Simulation summary

Within r²SCAN+rVV10, the polar Pca2₁ phase of Hf₀.₇₅Zr₀.₂₅O₂ with 6.25 cat.% Sr and compensating vacancies on 3.12% of O sites (relaxed lattice parameters and positions (zero stress), one Hf₂₃Zr₇Sr₂O₆₂ SQS, no configurational averaging) is found to have an effective CN of Sr of 6.1, a d_mean(Sr), bond length of 2.449 Å, an effective CN of Hf of 6.6, a d_mean(Hf), bond length of 2.127 Å, an effective CN of Zr of 6.3 and a d_mean(Zr), bond length of 2.129 Å.
Gallium replacing aluminum (GaAl) in θ-Al₂Cu was studied in DFT (PBEsol) (remark: not checked against measurements), where its lowest eigenvalue of the elastic dipole tensor (positive for lattice expansion) equals 0.0 eV, its median of the three elastic dipole tensor eigenvalues (positive when the crystal tends to expand) equals 0.3 eV and its highest principal component of the elastic dipole tensor, P_max (positive for expansion of the host) equals 0.4 eV.
the polar Pca2₁ phase of HfO₂ with 6.25 cat.% Al and compensating vacancies on 1.56% of O sites (epitaxial constraint: polar phase (111), biaxial strain -2%, orientation of lowest energy for this phase, 1 SQS, Hf₃₀Al₂O₆₃) was studied in DFT (LDA) (remark: not checked against measurements; the polar phase is strongly distorted; the best-oriented polar phase is strongly distorted), where its energy above the polar Pca2_1 film equals 0.0 meV per formula unit.
gaseous HfCl2(NMe2)2 (name: dichlorobis(dimethylamido)hafnium) was studied in binary-encounter-Bethe (BEB) theory on Hartree-Fock orbitals with an ωB97M-V threshold (remark: not checked against measurements; Hartree-Fock's electronic state may differ from DFT's), where its total electron-impact ionization cross section at 70 eV equals 24.7 Å², its total electron-impact ionization cross section at 100 eV equals 24.1 Å², its total electron-impact ionization cross section at 200 eV equals 19.2 Å², its total electron-impact ionization cross section at 500 eV equals 11.3 Å² and its total electron-impact ionization cross section at 1000 eV equals 6.82 Å².